Calculated properties

| Crystal | Space group | System | Functional | Remark | Fermi contact hyperfine parameter a of ⁷⁷Se [MHz] | ⁷⁷Se dipolar hyperfine constant T (A∥ = A_iso + 2T) [MHz] |
|---|---|---|---|---|---|---|
| 4H-carborundum | P6_3mc, No. 186 | Se on the C site (SeC), 4H polytype, charge +1, spin 1/2, on the hexagonal site of C, about Cs symmetry, nucleus: Se with 4 Si at 2.24 to 2.35 Å, part of the defect, 2.35 Å from the atom with the most spin | PBEsol on HSE06 geometries | the isotropic part lacks core polarization; in a test radical the isotropic part was over 25% off the all-electron value | 293 | 6.20 |